First-principles data

At the r2SCAN+rVV10 level, a neutral vacancy on the Cu sublattice (VCu) in Cu$_2$MoTe$_4$ (I$\bar{4}$2m, #121) shows a vacancy-induced change in total magnetic moment of 0.00 μ_B.
At the r2SCAN level, a neutral Nb vacancy in Y4HfNb2O12 (C2/m) shows a vacancy-induced change in total magnetic moment of 1 μ_B.
At the r2SCAN level, a neutral vacancy on the Zn sublattice (VZn) in Zn$_2$OH(OH) (Cmc2$_1$, #36) shows a vacancy-induced change in total magnetic moment of 0.00 μ_B.
At the r2SCAN level, a neutral Co vacancy in ScMn2Co2Ni2SnSb2 (I-4m2) shows a vacancy-induced change in total magnetic moment of 2.28 μ_B.
According to r2SCAN, a neutral Ga vacancy in FeGaN2 (I-42d) has a vacancy-induced change in total magnetic moment of 3 μ_B.
At the r2SCAN level, a neutral N vacancy in Lu8Zr7N6 (P-31m) shows a vacancy-induced change in total magnetic moment of 0.00 μ_B.
At the r2SCAN level, a neutral Pt vacancy in Pt11Ge6 (P-4m2) shows a vacancy-induced change in total magnetic moment of 0.00 μ_B.
According to r2SCAN, a neutral vacancy on the Ni sublattice (VNi) in Ti$_4$Ni$_3$Pd$_9$ (P$\bar{6}$m2, #187) has a vacancy-induced change in total magnetic moment of 0.00 μ_B.
According to r2SCAN, a neutral O vacancy in Lu3HfV4O12 (P21/m) has a vacancy-induced change in total magnetic moment of 0.21 μ_B.
At the r2SCAN level, a neutral vacancy on the Be sublattice (VBe) in Be$_2$PI (I$\bar{4}$2d, #122) shows a vacancy-induced change in total magnetic moment of 0.00 μ_B.
According to r2SCAN+rVV10, a neutral vacancy on the Ag sublattice (VAg) in AgPt$_2$IrSe$_6$ (P$\bar{3}$1m, #162) has a vacancy-induced change in total magnetic moment of 0.00 μ_B.
At the r2SCAN level, a neutral vacancy on the C sublattice (v$_{\mathrm{C}}$) in Ti$_3$Ta$_2$V$_4$C$_6$ (C2/m, #12) shows a vacancy-induced change in total magnetic moment of 0.00 μ_B.